Simulation summary

Compound & Space group & Functional & Result \\
\hline
HoCrO3 & Pnma & r2SCAN+U & mean Cr spin magnetic moment including the spin polarization it induces 3 Bohr magnetons \\
Cr$_{2}$O$_{14}$P$_{4}$Ra & P$\bar{1}$ & r2SCAN+U & mean Cr spin magnetic moment including the spin polarization it induces 3 Bohr magnetons \\
Co$_{2}$F$_{8}$InNa & Cmmm & r2SCAN+U & mean Co spin magnetic moment including the spin polarization it induces 3 Bohr magnetons \\
ZnIn2CrO6 & P1 & r2SCAN+U & mean Cr spin magnetic moment including the spin polarization it induces 2 Bohr magnetons \\
Ti2PtCuGa2 & P-6m2 & DFT (r2SCAN) & mean Ti spin magnetic moment including the spin polarization it induces 0.84 Bohr magnetons \\
Fe$_{2}$ScZr & P4/mmm & DFT (r2SCAN) & mean Fe spin magnetic moment including the spin polarization it induces 1.36 Bohr magnetons \\
F$_{6}$GaPt & P$\bar{1}$ & DFT (r2SCAN) & mean Pt spin magnetic moment including the spin polarization it induces 1 Bohr magnetons \\
GdInO$_{4}$Rb$_{2}$ & P$\bar{3}$m1 & DFT (r2SCAN) & mean Gd spin magnetic moment including the spin polarization it induces 7 Bohr magnetons \\
AsCrPd & P$\bar{6}$2m & DFT (r2SCAN) & mean Cr spin magnetic moment including the spin polarization it induces 3.17 Bohr magnetons \\
spinel dicobalt silicate & - & r2SCAN+U & mean Co spin magnetic moment including the spin polarization it induces 3 Bohr magnetons \\
AgFe3(SO4)2(OH)6 & R-3m & r2SCAN+U & mean Fe spin magnetic moment including the spin polarization it induces 5 Bohr magnetons \\
Al$_{2}$GaO$_{6}$V & R3 & r2SCAN+U & mean V spin magnetic moment including the spin polarization it induces 2 Bohr magnetons \\
LuRhF7 & P21 & DFT (r2SCAN) & mean Rh spin magnetic moment including the spin polarization it induces 1 Bohr magnetons \\
LiMnF4·H2O & Pnma & r2SCAN+U & mean Mn spin magnetic moment including the spin polarization it induces 4 Bohr magnetons \\
GeSc$_{2}$SiTi$_{2}$ & P4mm & DFT (r2SCAN) & mean Ti spin magnetic moment including the spin polarization it induces 0.70 Bohr magnetons \\
C$_{6}$H$_{16}$CoN$_{10}$O$_{8}$ & P$\bar{1}$ & r2SCAN+rVV10 & mean Co spin magnetic moment including the spin polarization it induces 3 Bohr magnetons \\
CuNi$_{2}$O$_{8}$P$_{2}$ & P$\bar{1}$ & r2SCAN+U & mean Cu spin magnetic moment including the spin polarization it induces 1 Bohr magnetons; mean Ni spin magnetic moment including the spin polarization it induces 2 Bohr magnetons \\
AlFeLa$_{2}$ & Cm & DFT (r2SCAN) & mean Fe spin magnetic moment including the spin polarization it induces 1.32 Bohr magnetons \\
NiPt$_{4}$V & Cmmm & DFT (r2SCAN) & mean Ni spin magnetic moment including the spin polarization it induces 0.99 Bohr magnetons \\
TiCrP & P-62m & DFT (r2SCAN) & mean Cr spin magnetic moment including the spin polarization it induces 0.28 Bohr magnetons \\
B$_{2}$CeNiO$_{6}$ & R$\bar{3}$ & r2SCAN+U & mean Ni spin magnetic moment including the spin polarization it induces 2 Bohr magnetons \\
Pb$_{3}$FeF$_{9}$·H$_{2}$O & P$\bar{1}$ & r2SCAN+U & mean Fe spin magnetic moment including the spin polarization it induces 5 Bohr magnetons \\
Rb4RhTeCl12 & P4/mmm & DFT (r2SCAN) & mean Rh spin magnetic moment including the spin polarization it induces 0.77 Bohr magnetons \\
CaF$_{12}$Mn$_{3}$Rb$_{4}$ & Im$\bar{3}$m & r2SCAN+U & mean Mn spin magnetic moment including the spin polarization it induces 5 Bohr magnetons \\